Computed values

* double perovskite La2CrFeO6 (R-3, rhombohedral), under uniaxial strain of -2% in the [0001] direction: PBE (remark: not the ground state) net magnetic moment μ 0.75 μB per atom
* hcp thulium, under uniaxial strain of -2% in the [11-20] direction: PBE net magnetic moment μ 1.14 μB per atom [measured: unstrained Tm (hcp, P63/mmc): saturation moment per atom 7.1 μB]
* InGaAlP3 (C222_1, orthorhombic): PW91 (remark: doubtful) electron effective mass 0.45 m_0
* WHfS2Se2 (Pm, monoclinic): LDA density of electronic states g(E) within roughly 0.4 eV on either side of the Fermi level 0.540 states/eV per atom
* La2CoNi7Zn2 (P-6m2), +1% biaxial strain in the (0001) plane: PBEsol density of electronic states g(E) within roughly 0.4 eV on either side of the Fermi level 0.899 states/eV per atom, spin polarization near the Fermi level -28.47 %, maximum local spin moment 1.048 μB, strain-induced change in total energy 1.964 meV per atom, mean in-plane stress σ_∥ (positive = tensile) 2.244 GPa
* FeZn5Te6 (P3m1): PET-OMat-S (machine-learned potential) elastic stiffness constant C44 14.88 GPa
* TiPtSi (Pnma, orthorhombic), at the lattice parameters of ZrPtSi: PBE bulk elastic modulus 116 GPa
* CdMn3Te4 (R3m, rhombohedral): mBJ maximum local spin moment 4.451 μB
* MgCdSn2O6 (R3), +2% uniaxial strain along [1-100], other dimensions held: PBEsol computed lowest direct band-gap energy E_dir 1.668 eV
* In7As3PSb3 (P1, triclinic): PBEsol (remark: doubtful: it includes the strain energy of another functional's geometry) ΔE_f -0.12 eV/atom
* ordered In0.5Al0.5Sb (P3m1, trigonal): PBE (remark: doubtful: the gap is so narrow that the bands may be inverted) direction-averaged hole mass m_h (harmonic mean) 0.056 m_0
* ZnCdNF (P3m1, trigonal), external pressure of 5 GPa: CHGNet 0.3.0 (machine-learned potential) mean atomic volume 14.2 Å³ per atom